First-principles data

We ran HSE on Sc$_6$ON$_4$ (#12) and found that its formation energy from the elements is -2.12 eV atom⁻¹. When the (10$\bar{1}$0) face of La$_6$IrCo intermetallic (#148) (7.8 Å film) is calculated with optPBE-vdW, the density of states within about 0.2 eV of the Fermi energy is 1.346 states/eV per atom. We ran GGA-PBEsol on Ti$_2$Co$_3$Sn$_2$ intermetallic (#160) and found that its cell length a is 4.194 Å and its lattice parameter c is 20.35 Å. We ran PET-OMat-S (machine-learned potential) on ZrCu4Al (F-43m) and found that its formation energy from the elements is -0.18 eV atom⁻¹.